When SiGe [P-6m2] (-1.2% biaxial strain in the (10-10) plane) is calculated with hybrid DFT (HSE06), the calculated energy gap is 0.88 eV. As measured, Si0.5Ge0.5 (alloy, amorphous) has an optical gap of 1.45 eV (film, hydrogenated a-Si,Ge:H, about 50 at.% Ge, glow discharge, Tauc plot). When rock-salt CaS [Fm-3m] (+1.6% biaxial strain in the (111) plane) is calculated with PBE0@PBE, the calculated energy gap is 4.14 eV. In the lab, unstrained CaS (Fm-3m) shows a band gap of 4.41 eV. We ran LAK on GaB₂N₂P [No. 156] and found that its calculated energy gap is 1.50 eV. When cubic SrF2 [Fm-3m] (-1.2% biaxial strain in the (001) plane) is calculated with HSE06@PBE, the calculated energy gap is 9.12 eV.